DFT results

Co7Ge3 in C2/m, monoclinic, (31-2) surface plane | DFT-r2SCAN | vacuum work function: 4.7 eV
Co2MnAl in Fm-3m, cubic, (210) surface plane | DFT-r2SCAN | vacuum work function: 4.3 eV